Calculated properties

Calculations on an Ni atom inserted into amorphous SiBCN containing 8% H (total charge 0, sample mean over the set of cells) with r2SCAN+rVV10 on r2SCAN geometries (remark: not checked against measurements; the glass is a bond-switching model; the guest binds to a flaw of the glass in some cells; a lower path may be missing) yield an E_m (10 Å, from lowest-energy site) of 2.78 eV. Calculations on aqueous [Co(C6H5N3)(OH)(H2O)4]²⁺ (octahedral, singlet, ligand bound by 1 ring N, protonated at ring N; ligand, in any protonation state: benzotriazole) with B3LYP-D4/C-PCM with no outer waters yield a highest normal-mode frequency (harmonic) of 3785 cm⁻¹.